Calculations on ThCo2GaGe (thorium cobalt gallium germanide) (I4mm, no. 107) with r²SCAN yield an energy relative to competing phases of 25 meV per atom and a DOS at EF of 0.41 per eV per atom. With GGA-PBE, we obtain for the La-Bi compound La3Bi (Pm-3m, no. 221) an energy relative to competing phases of 45 meV per atom. Calculations on Pb5Zn2F14 (lead zinc fluoride) (P-1, no. 2) with r²SCAN yield an energy relative to competing phases of 30 meV per atom. Calculations on CrTiO5 (chromium titanium oxide) (P4/n, no. 85) with r²SCAN+rVV10 yield an energy relative to competing phases of 33 meV per atom. Calculations on Ra3Ac4O9 (radium actinium oxide) (R3, no. 146) with r²SCAN yield an energy relative to competing phases of 43 meV per atom. Calculations on inverse perovskite LiSrF3 with r²SCAN+rVV10 yield an energy relative to competing phases of 28 meV per atom. With r²SCAN, we obtain for calcium magnesium disilicate (CaMgSi2O6) (P-1, no. 2) an energy relative to competing phases of 34 meV per atom. With HSE06+D3, we obtain for GaAl3As4 (P3m1) an energy relative to competing phases of 10 meV per atom. With r²SCAN, we obtain for Na2CdS2 (sodium cadmium sulfide) (P-4m2, no. 115) an energy relative to competing phases of 48 meV per atom. Calculations on LaTiTa5Mo3 (P4/nmm) with r²SCAN yield an energy relative to competing phases of 58 meV per atom and a DOS at EF of 0.97 per eV per atom. With r²SCAN+rVV10, we obtain for CsPaO3 (cesium protactinium oxide) (Cmmm, no. 65) an energy relative to competing phases of 29 meV per atom. With r²SCAN, we obtain for NaSiBO4 (I-4, no. 82) an energy relative to competing phases of 7 meV per atom.